First-principles data

crystal  case  theory  remark  log₁₀(r(oxidised Cu)/r(Si3N4)), T = 150 °C  log₁₀(r(oxidised Cu)/r(Si3N4)), T = 250 °C  log₁₀(r(oxidised Cu)/r(Si3N4)), T = 350 °C
Cu2O(100) with 5.6 bridging OH per nm² (a model of copper's native oxide) versus amorphous Si3N4 with 4.3 NH2 and 4.3 NH per nm²  initial uptake of bis(acetylacetonato)dioxomolybdenum with no inhibitor, precursor at 10 Pa  transition-state theory on r2SCAN+rVV10 (no better than guessing on published processes)  this method missed its lab check on sticking probabilities; first steps on ideal surfaces, not a film's selectivity; one patch of a glass that a learned potential made; the slab has a lower form; this approach missed its lab check on selectivity; uptake on Si3N4 may be too low; uptake on oxidised Cu may be too high  1.2  2.2  2.3